Calculated properties

1. w-aluminum nitride, N self-interstitial, charge -2, spin 1/2, about Cs symmetry, nucleus: N with 3 Al at 1.77 to 1.92 Å, part of the defect, 2.08 Å from the atom with the most spin: hybrid DFT (HSE06) (remark: this charge is never the stable one) spin-up minus spin-down p occupation in the atom's PAW sphere 0.261 electrons